Simulation summary

La₄PAsSb₂ (P2/m), +1% uniaxial strain along [001] by DFT (r2SCAN) -> volume 32.1 Å³/atom
HgZn₅S₄Te₂ (R3) by Stillinger-Weber (force field) -> elastic constant C44 28.16 GPa, Poisson's ratio (Hill average) 0.330, longitudinal speed of sound in a polycrystal 4.931 km/s, transverse speed of sound in a polycrystal 2.486 km/s, elastic Debye temperature 288.9 K
Ba2AlBiO6 (Fm-3m) by DFT (PBEsol) (remark: without LO-TO splitting) -> top optical phonon 676 cm-1
BaAuSi₃ (I4mm) by r2SCAN+SOC -> energy of formation -0.40 eV/atom